Computed values

Compound, System, Functional, Remark, Result
an O vacancy with added H near the interface of amorphous SiO2 on amorphous InGaZnO4 (model 2), 6.4 Å into the amorphous InGaZnO4 from interface 2, HSE06, one site in one model, "total spin moment in charge state +1 0.00 μB; d_min of the H atom (bond to Zn, q = +1) 1.807 Å; IAO partial charge on H (charge state +1) -0.33 e"
neutral Ti atom interacting with a neutral Ga atom in vacuum, "lowest-lying state found, unrestricted orbitals", scalar-relativistic r2SCAN, -, excess of α over β electrons at an interatomic distance of 0.6 Å 3; excess of α over β electrons at an interatomic distance of 0.7 Å 3; excess of α over β electrons at an interatomic distance of 0.8 Å 3; excess of α over β electrons at an interatomic distance of 0.9 Å 3; excess of α over β electrons at an interatomic distance of 1 Å 3; excess of α over β electrons at an interatomic distance of 1.1 Å 1